Relaxed structures from a DFT study of Zn on Al's site at the P core of the 30° Shockley partial in AlP (F-43m)

They can include metastable forms and reference structures, such as a clean host or a free molecule. Learned potentials proposed many of the starting structures, and made any amorphous part.

The defect in the dipole's cell (Al287P288Zn, charge -2, net moment 1 μB), relaxed in r2SCAN:
576
Lattice="20.7067 -18.9869 0.9243 19.6401 18.9869 -0.847 0 0 15.4947" pbc="T T T"
P 12.064 9.079 -0.369
Al 14.316 9.86 -0.251
Al 27.746 9.875 -0.301
P 16.598 5.917 -0.206
P 23.323 5.914 -0.173
Al 18.837 6.699 -0.172
Al 25.552 6.702 -0.225
P 18.816 9.072 -0.183
P 25.522 9.069 -0.226
Al 21.053 9.86 -0.176
P 14.344 12.238 -0.224
Al 23.291 13.022 -0.167
Al 23.389 3.545 -0.119
P 21.057 12.23 -0.139
Al 16.594 13.026 -0.149
P 16.655 15.398 -0.06
P 23.31 15.39 -0.089
Al 14.66 0.38 0.026
Al 18.905 16.205 -0.036
P 12.521 -0.462 0.092
Al 25.947 -2.76 0.213
Al 12.565 -2.799 0.271
P 28.295 -6.703 0.366
P 30.56 -3.472 0.359
Al 10.366 -6.07 0.451
Al 30.541 -5.868 0.455
P 10.405 -3.754 0.46
P 8.105 -6.761 0.579
Al 5.893 -2.79 0.696
Al 32.831 -2.723 0.793
P 5.913 -0.412 0.863
Al 3.765 0.427 0.944
P 39.786 -0.406 1.034
Al 37.575 0.395 1.093
P 33.002 -0.367 1.179
P 4.082 2.786 1.168
Al 6.372 3.539 1.234
P 6.418 5.92 1.329
Al 33.313 3.614 1.419
P 33.352 5.975 1.459
Al 8.683 6.684 1.49
Al 10.941 9.895 1.546
P 9.244 -0.601 1.633
P 11.026 2.705 1.585
P 31.085 2.92 1.571
P 13.212 5.911 1.637
Al 28.885 6.761 1.6
P 28.871 9.116 1.62
Al 13.262 3.53 1.701
P 26.674 5.925 1.706
Al 15.458 6.698 1.717
P 15.448 9.074 1.698
Al 24.407 9.86 1.719
P 29.004 -0.419 1.848
P 17.799 2.759 1.813
P 24.512 2.757 1.823
Al 20.03 3.545 1.828
Al 26.732 3.553 1.759
P 19.968 5.915 1.772
Al 22.201 6.702 1.764
P 22.173 9.072 1.756
Al 17.692 9.861 1.752
P 17.709 12.234 1.789
P 24.402 12.227 1.753
Al 19.95 13.027 1.808
Al 11.373 0.36 1.932
Al 24.647 0.388 1.932
P 19.998 15.4 1.892
Al 22.237 16.206 1.872
P 15.749 -0.402 2.002
P 22.426 -0.406 1.963
Al 17.953 0.392 1.968
P 18.085 -16.216 2.131
Al 20.319 -15.416 2.094
P 20.329 -3.56 2.099
Al 15.854 -2.769 2.124
Al 22.561 -2.773 2.102
P 20.389 -13.042 2.168
Al 22.632 -12.254 2.177
Al 15.939 -12.236 2.226
P 22.655 -9.88 2.201
Al 18.174 -9.084 2.204
Al 24.901 -9.096 2.244
P 18.153 -6.716 2.186
P 24.892 -6.722 2.214
Al 20.385 -5.928 2.168
P 13.649 -3.59 2.219
P 27.095 -3.558 2.188
Al 29.335 -2.733 2.226
Al 31.062 0.645 2.171
P 15.943 -9.87 2.25
Al 13.684 -5.949 2.264
Al 27.138 -5.928 2.28
Al 9.239 -2.898 2.314
P 29.407 -9.908 2.377
Al 11.475 -9.118 2.375
P 11.467 -6.767 2.401
P 31.667 -6.697 2.422
Al 6.991 -5.971 2.528
Al 33.928 -5.939 2.627
P 7.003 -3.612 2.586
P 33.98 -3.565 2.714
Al 7.247 0.373 2.668
Al 36.25 -2.783 2.809
P 2.714 -0.404 2.879
Al 0.516 0.405 2.93
P 36.458 -0.415 3.01
Al 34.239 0.363 3.106
P 7.545 2.71 3.157
P 34.388 2.755 3.321
Al 32.24 6.749 3.416
Al 9.838 3.454 3.465
Al 30.032 3.681 3.544
P 9.818 5.858 3.452
P 29.993 6.03 3.533
P 12.066 9.079 3.505
Al 12.063 6.685 3.553
Al 25.555 6.714 3.647
P 25.528 9.082 3.647
Al 14.316 9.865 3.624
Al 27.754 9.89 3.57
P 14.413 2.753 3.68
P 27.854 2.759 3.687
Al 16.654 3.539 3.733
P 16.597 5.914 3.669
P 23.327 5.919 3.7
Al 18.837 6.7 3.703
P 18.819 9.073 3.691
Al 21.058 9.864 3.698
P 14.338 12.245 3.652
P 21.069 12.237 3.733
Al 16.589 13.028 3.728
Al 23.307 13.034 3.706
Al 27.964 0.372 3.819
P 21.164 2.757 3.775
Al 23.387 3.548 3.752
P 16.643 15.401 3.822
P 23.356 15.407 3.778
Al 18.894 16.204 3.842
P 19.09 -0.403 3.907
P 25.742 -0.406 3.899
Al 14.565 0.385 3.899
Al 21.302 0.388 3.889
P 21.424 -16.208 4.025
Al 23.678 -15.414 4.036
Al 19.201 -2.771 4.028
P 12.337 -0.417 3.976
Al 16.97 -15.424 4.081
P 17.039 -13.047 4.149
P 23.749 -13.039 4.116
Al 19.272 -12.253 4.113
P 19.29 -9.879 4.139
Al 21.528 -9.091 4.135
P 21.513 -6.719 4.114
Al 17.031 -5.93 4.125
Al 23.754 -5.934 4.137
P 16.981 -3.564 4.062
P 23.7 -3.564 4.061
Al 12.503 -2.781 4.131
Al 25.939 -2.766 4.094
Al 26.006 -12.263 4.18
P 26.035 -9.88 4.193
Al 14.828 -9.09 4.2
P 14.809 -6.729 4.192
P 28.298 -6.699 4.24
P 30.572 -3.461 4.229
P 12.603 -9.885 4.29
Al 28.287 -9.091 4.292
Al 10.326 -5.936 4.321
Al 30.545 -5.863 4.327
P 10.286 -3.56 4.321
P 8.101 -6.737 4.451
Al 5.96 -2.778 4.566
Al 32.865 -2.752 4.657
P 6.163 -0.403 4.661
Al 3.931 0.397 4.773
Al 31.124 0.645 4.764
P 39.74 -0.407 4.923
Al 37.529 0.396 4.985
P 4.112 2.769 5.03
P 33.189 -0.429 5.075
Al 6.392 3.525 5.095
P 6.429 5.911 5.189
Al 33.335 3.621 5.284
P 33.36 5.98 5.335
Al 8.69 6.676 5.361
Al 10.941 9.895 5.42
P 11.005 2.705 5.479
P 31.127 2.901 5.458
P 13.209 5.906 5.516
Al 28.88 6.773 5.483
P 28.869 9.127 5.495
Al 13.251 3.523 5.591
Al 26.724 3.558 5.61
P 19.969 5.915 5.646
P 26.671 5.931 5.576
Al 15.456 6.696 5.592
Al 22.203 6.702 5.637
P 15.448 9.073 5.569
P 22.174 9.072 5.63
Al 17.693 9.86 5.625
Al 24.407 9.861 5.594
P 24.4 12.226 5.631
P 17.802 2.759 5.688
P 24.504 2.759 5.693
Al 20.033 3.544 5.703
P 17.714 12.234 5.659
Al 19.956 13.03 5.678
Al 22.255 16.212 5.734
P 15.736 -0.403 5.834
P 22.407 -0.409 5.846
P 29.181 -0.355 5.753
Al 17.947 0.391 5.819
Al 24.62 0.389 5.816
P 20.012 15.403 5.757
Al 11.235 0.365 5.93
P 18.073 -16.216 6.005
Al 20.312 -15.416 5.97
P 20.386 -13.042 6.043
Al 20.384 -5.929 6.046
P 20.327 -3.561 5.979
Al 15.842 -2.77 5.984
Al 22.558 -2.775 5.98
Al 15.945 -12.234 6.101
Al 22.629 -12.249 6.052
P 15.946 -9.869 6.13
P 22.656 -9.875 6.075
Al 18.175 -9.083 6.081
Al 24.904 -9.091 6.119
P 18.152 -6.715 6.066
P 24.901 -6.713 6.087
Al 13.677 -5.938 6.125
P 13.629 -3.574 6.063
P 27.119 -3.537 6.059
Al 29.365 -2.697 6.099
P 29.41 -9.914 6.247
Al 11.47 -9.102 6.228
P 11.457 -6.748 6.228
Al 27.147 -5.914 6.153
P 31.666 -6.698 6.296
Al 6.988 -5.967 6.412
Al 9.222 -2.852 6.351
Al 33.925 -5.938 6.51
P 6.993 -3.614 6.489
P 33.971 -3.564 6.611
Al 36.239 -2.777 6.693
P 9.258 -0.563 6.717
P 2.768 -0.396 6.692
Al 7.174 0.393 6.706
Al 0.556 0.402 6.766
P 36.422 -0.406 6.921
Al 34.204 0.414 7.04
P 7.511 2.745 7.05
P 34.393 2.785 7.206
P 9.813 5.86 7.33
Al 32.234 6.759 7.287
Al 9.816 3.453 7.362
Al 30.008 3.638 7.393
P 29.999 5.999 7.396
Al 12.059 6.686 7.43
P 12.066 9.08 7.379
Al 27.746 9.886 7.446
P 16.6 5.92 7.543
Al 25.553 6.706 7.523
P 25.523 9.074 7.522
Al 14.318 9.861 7.498
P 14.346 12.239 7.523
Al 27.985 0.417 7.637
P 14.426 2.754 7.557
P 27.824 2.782 7.551
Al 16.657 3.547 7.608
Al 23.389 3.546 7.629
P 23.324 5.916 7.575
Al 18.839 6.702 7.577
P 18.819 9.075 7.565
Al 21.057 9.864 7.571
P 21.063 12.235 7.608
Al 16.596 13.027 7.599
Al 23.298 13.032 7.58
P 25.767 -0.397 7.747
P 21.162 2.755 7.652
P 16.66 15.4 7.687
P 23.332 15.401 7.656
Al 18.913 16.205 7.711
P 12.474 -0.423 7.827
P 19.06 -0.401 7.782
Al 14.648 0.387 7.777
Al 21.281 0.385 7.768
P 21.435 -16.21 7.889
Al 23.69 -15.42 7.896
P 16.961 -3.557 7.934
P 23.708 -3.56 7.932
Al 19.186 -2.768 7.901
Al 16.979 -15.418 7.962
P 17.043 -13.043 8.025
P 23.754 -13.044 7.981
Al 19.276 -12.251 7.989
Al 26.012 -12.272 8.046
P 19.294 -9.878 8.013
Al 21.532 -9.089 8.01
P 21.518 -6.717 7.987
Al 17.019 -5.925 7.999
Al 23.758 -5.931 8.01
Al 12.524 -2.789 8.013
Al 25.948 -2.759 7.961
P 26.036 -9.888 8.063
Al 14.817 -9.082 8.072
P 14.792 -6.717 8.063
P 28.295 -6.704 8.112
P 30.561 -3.472 8.106
P 12.585 -9.863 8.162
Al 28.287 -9.094 8.161
Al 10.359 -6.024 8.205
Al 30.541 -5.869 8.202
P 10.36 -3.704 8.215
P 8.105 -6.75 8.327
Al 5.921 -2.765 8.449
Al 32.831 -2.723 8.54
P 5.993 -0.39 8.605
Al 3.823 0.414 8.676
P 39.801 -0.406 8.781
Al 37.586 0.394 8.84
P 33.001 -0.368 8.927
P 4.09 2.781 8.911
Al 6.376 3.537 8.984
P 6.422 5.921 9.071
Al 33.313 3.615 9.165
P 33.353 5.976 9.204
Al 8.685 6.683 9.236
P 11.018 2.705 9.35
P 31.085 2.921 9.318
Al 28.885 6.766 9.347
Al 10.942 9.896 9.294
P 13.212 5.911 9.389
P 15.449 9.075 9.446
P 28.871 9.122 9.366
Al 13.251 3.528 9.464
Al 26.732 3.555 9.506
P 19.967 5.915 9.52
P 26.675 5.927 9.453
Al 15.457 6.698 9.468
Al 22.2 6.702 9.512
P 22.173 9.072 9.504
Al 17.693 9.862 9.5
Al 24.406 9.861 9.467
P 17.712 12.236 9.536
P 24.4 12.226 9.502
P 29.004 -0.419 9.594
P 17.797 2.76 9.565
P 24.512 2.758 9.571
Al 20.028 3.544 9.578
Al 19.954 13.03 9.554
P 20.008 15.403 9.639
Al 22.251 16.21 9.617
P 9.202 -0.574 9.657
P 22.425 -0.406 9.709
Al 11.315 0.35 9.742
Al 17.936 0.391 9.714
Al 24.646 0.388 9.679
Al 20.325 -15.419 9.841
P 20.328 -3.56 9.845
Al 22.56 -2.773 9.849
P 15.726 -0.398 9.753
P 18.089 -16.217 9.878
P 20.392 -13.045 9.915
Al 22.636 -12.257 9.923
P 22.657 -9.882 9.948
P 18.152 -6.715 9.932
Al 20.385 -5.928 9.915
P 27.096 -3.558 9.935
Al 15.835 -2.764 9.87
Al 31.061 0.645 9.918
Al 15.939 -12.236 9.973
P 15.943 -9.869 9.996
Al 18.174 -9.083 9.951
Al 24.903 -9.098 9.99
P 24.894 -6.723 9.96
Al 13.672 -5.93 10.009
Al 27.138 -5.929 10.027
P 13.624 -3.57 9.961
Al 29.336 -2.733 9.973
P 29.408 -9.908 10.12
Al 11.469 -9.096 10.125
Al 9.221 -2.843 10.123
P 11.453 -6.74 10.156
P 31.668 -6.697 10.169
Al 6.987 -5.967 10.279
P 6.997 -3.615 10.345
Al 33.929 -5.939 10.374
P 33.982 -3.565 10.461
Al 7.266 0.385 10.508
Al 36.252 -2.783 10.555
P 2.752 -0.401 10.621
Al 0.544 0.401 10.674
P 36.461 -0.415 10.754
Al 34.241 0.363 10.851
P 7.531 2.737 10.918
P 34.39 2.755 11.066
Al 9.833 3.457 11.24
P 9.814 5.866 11.196
Al 32.239 6.75 11.159
Al 30.032 3.681 11.29
P 29.993 6.03 11.278
Al 12.059 6.686 11.305
P 12.066 9.08 11.253
Al 27.755 9.89 11.318
P 14.404 2.748 11.434
P 27.854 2.759 11.433
P 16.595 5.912 11.418
P 23.327 5.918 11.447
Al 25.555 6.714 11.394
P 18.818 9.072 11.438
P 25.528 9.081 11.394
Al 14.316 9.866 11.372
Al 21.056 9.863 11.445
P 14.339 12.246 11.399
P 21.163 2.756 11.523
Al 16.641 3.536 11.484
Al 23.387 3.548 11.5
Al 18.834 6.698 11.451
P 21.067 12.236 11.481
Al 16.589 13.028 11.475
Al 23.304 13.032 11.454
P 23.351 15.406 11.533
P 19.085 -0.403 11.648
P 25.742 -0.406 11.645
Al 21.298 0.387 11.634
Al 27.964 0.372 11.565
P 16.645 15.402 11.568
Al 18.895 16.204 11.586
Al 14.524 0.373 11.661
P 21.43 -16.21 11.771
Al 16.972 -15.425 11.827
Al 23.684 -15.418 11.779
P 16.976 -3.562 11.802
P 23.7 -3.565 11.807
Al 19.196 -2.77 11.772
Al 25.939 -2.767 11.841
P 12.315 -0.4 11.765
P 17.04 -13.047 11.895
P 23.753 -13.042 11.862
Al 19.274 -12.253 11.859
Al 26.009 -12.263 11.925
P 19.291 -9.879 11.885
P 26.036 -9.88 11.939
Al 14.826 -9.086 11.943
Al 21.529 -9.091 11.881
P 14.806 -6.724 11.93
P 21.514 -6.719 11.86
Al 17.028 -5.927 11.869
Al 23.755 -5.935 11.884
Al 12.49 -2.737 11.887
P 12.602 -9.884 12.03
Al 28.288 -9.091 12.037
P 28.299 -6.699 11.987
P 30.573 -3.461 11.975
Al 10.319 -5.912 12.093
Al 30.545 -5.863 12.074
P 10.273 -3.534 12.125
P 8.102 -6.738 12.2
Al 5.956 -2.786 12.321
Al 32.865 -2.751 12.403
P 6.158 -0.412 12.466
Al 3.931 0.398 12.548
Al 31.123 0.645 12.51
P 39.746 -0.406 12.66
Al 37.532 0.396 12.727
P 33.189 -0.429 12.82
P 4.107 2.772 12.783
Al 6.382 3.539 12.846
P 6.426 5.921 12.942
Al 33.336 3.619 13.029
P 33.361 5.979 13.078
Al 8.69 6.681 13.107
P 10.971 2.684 13.219
P 31.127 2.901 13.204
Al 28.88 6.769 13.23
P 28.87 9.123 13.242
Al 10.941 9.897 13.167
Al 13.201 3.503 13.331
P 13.204 5.896 13.262
P 26.67 5.929 13.323
Al 15.447 6.69 13.339
P 15.446 9.07 13.317
Al 24.404 9.855 13.341
P 17.801 2.758 13.434
P 24.504 2.758 13.44
Al 20.031 3.543 13.45
Al 26.723 3.557 13.357
P 19.968 5.913 13.393
Al 22.201 6.699 13.384
P 22.171 9.068 13.378
Al 17.69 9.858 13.372
P 17.71 12.232 13.407
P 24.394 12.219 13.38
Al 19.951 13.027 13.425
P 29.181 -0.356 13.5
P 20.002 15.4 13.505
Al 22.242 16.21 13.482
P 15.745 -0.405 13.578
P 22.406 -0.41 13.59
Al 17.948 0.389 13.565
Al 24.619 0.388 13.562
Al 20.313 -15.417 13.715
P 20.325 -3.561 13.723
Al 15.843 -2.768 13.73
Al 22.557 -2.775 13.725
P 18.075 -16.216 13.751
P 20.387 -13.042 13.789
Al 15.945 -12.233 13.846
Al 22.631 -12.25 13.797
P 22.657 -9.875 13.821
Al 18.175 -9.083 13.826
P 18.152 -6.715 13.809
P 24.901 -6.714 13.834
Al 20.384 -5.929 13.791
P 13.636 -3.579 13.8
P 27.12 -3.537 13.806
Al 29.365 -2.697 13.846
Zn 11.229 0.362 13.767
P 15.945 -9.868 13.873
Al 24.905 -9.091 13.866
Al 13.681 -5.938 13.869
Al 27.148 -5.914 13.9
P 29.409 -9.909 13.995
Al 11.474 -9.115 13.971
P 11.466 -6.765 13.97
P 31.666 -6.696 14.043
Al 6.983 -5.984 14.159
P 6.98 -3.633 14.245
Al 9.202 -2.862 14.172
Al 33.925 -5.938 14.257
P 33.97 -3.563 14.357
Al 36.238 -2.776 14.439
P 2.744 -0.398 14.447
Al 0.538 0.404 14.514
Al 7.118 0.392 14.512
P 36.421 -0.405 14.664
Al 34.203 0.414 14.785
P 7.498 2.745 14.801
P 9.201 -0.579 14.855
P 34.392 2.786 14.952
Al 32.236 6.75 15.032
Al 9.816 3.459 15.075
Al 30.008 3.635 15.14
P 9.806 5.866 15.081
P 29.999 5.996 15.143
Al 12.055 6.685 15.171
P 14.42 2.747 15.292
P 27.823 2.781 15.298
Al 16.649 3.543 15.35
Al 27.985 0.416 15.384
P 21.163 2.754 15.398
P 19.066 -0.402 15.528
P 25.766 -0.398 15.493
Al 21.285 0.385 15.515
P 21.429 -16.209 15.639
Al 23.683 -15.416 15.645
Al 19.19 -2.769 15.647
Al 16.979 -15.417 15.708
P 23.752 -13.041 15.73
Al 19.275 -12.25 15.734
P 21.517 -6.717 15.733
Al 17.023 -5.927 15.745
P 16.967 -3.56 15.678
P 23.707 -3.56 15.679
P 17.042 -13.042 15.771
Al 26.01 -12.269 15.796
P 19.293 -9.877 15.759
P 26.035 -9.885 15.813
Al 14.82 -9.087 15.818
Al 21.531 -9.089 15.756
P 14.797 -6.722 15.806
Al 23.758 -5.931 15.756
P 12.59 -9.875 15.905
Al 28.286 -9.093 15.91
